GdO28ScSi8Y6 in P1
functional: DFT (r2SCAN)
G: 63 GPa
Young's modulus: 159 GPa

Ge4Sc5 in P4_12_12
functional: DFT (r2SCAN)
G: 51 GPa
Young's modulus: 129 GPa

MoSSe in Pmma
functional: DFT (r2SCAN)
G: 27 GPa
Young's modulus: 65 GPa

As7Cd4GeSbSi3 in P1
functional: r2SCAN+rVV10
G: 32 GPa
Young's modulus: 82 GPa

Ag4Ge2HgS7 in Cc
functional: r2SCAN+rVV10
G: 13 GPa
Young's modulus: 37 GPa

RbTe8Y3 in P2_1/c
functional: r2SCAN+rVV10
G: 21 GPa
Young's modulus: 52 GPa

O9ScSr2V2 in P2_1/m
functional: r2SCAN+U
G: 36 GPa
Young's modulus: 92 GPa

GeMg6Se8 in Fm-3m
functional: r2SCAN+rVV10
G: 40 GPa
Young's modulus: 98 GPa

PdO2 in C2/m
functional: DFT (r2SCAN)
G: 51 GPa
Young's modulus: 128 GPa

Nb4O11Tl2 in P2_1/m
functional: DFT (r2SCAN)
G: 18 GPa
Young's modulus: 48 GPa

Cu3Hf5In3Pt2Sn2 in R3m
functional: r2SCAN+rVV10
G: 72 GPa
Young's modulus: 183 GPa

GaPtTb in Pnma
functional: DFT (r2SCAN)
G: 31 GPa
Young's modulus: 87 GPa

Pd5Hg in C2/m
functional: DFT (LDA)
G: 47 GPa
Young's modulus: 130 GPa

Cs2NiSb2 in Cmcm
functional: DFT (r2SCAN)
G: 8 GPa
Young's modulus: 21 GPa

B8ClN3Sc8 in P3m1
functional: DFT (r2SCAN)
G: 152 GPa
Young's modulus: 352 GPa

AlGa3O6 in Pna2_1
functional: r2SCAN+rVV10
G: 86 GPa
Young's modulus: 226 GPa